Simulation summary

ZrTiSe₄ (space group P2/m, monoclinic) | PBE+D3(BJ) | a-axis length 5.924 Å | b lattice parameter 3.613 Å | c 6.265 Å | density ρ 5.634 g/cc | avg. NN distance r_NN 2.586 Å | lattice parameter β (conventional cell) 90.09 °
Cd₃SeTe₂ (space group Imm2, orthorhombic), (010) face, 20.2 Å thin film | DFT-LDA (remark: doubtful: it includes the strain energy of another functional's geometry) | surface energy γ 0.3 J m-2